CaMg2N2 (space group P-3m1) / r²SCAN / volume 13.1 Å³/atom
TaTiC<sub>2</sub> (space group P4/mmm) / PET-OMat-S (machine-learned potential) / volume 10.7 Å³/atom
Li<sub>3</sub>NaI<sub>4</sub> (space group Pm-3m) / GGA-PBE / m<sub>h</sub>* (harmonic average over directions) 0.729 mₑ / Hill shear modulus 10.96 GPa / E<sub>VRH</sub> 27.40 GPa / ω<sub>max</sub>(Γ) of the simulation cell 165.7 cm^-1 / ΔH<sub>mix</sub> relative to NaI (Fm-3m) and LiI (Fm-3m) 20.48 meV atom⁻¹ / Poisson's ratio (Hill) 0.250
Zn<sub>2</sub>STe (space group R3m), -1% [0001] uniaxial strain / PBE+U / m<sub>h</sub>* (harmonic average over directions) 0.242 mₑ / strain energy per atom 0.746 meV atom⁻¹ / axial stress under uniaxial loading (tensile positive) -0.924 GPa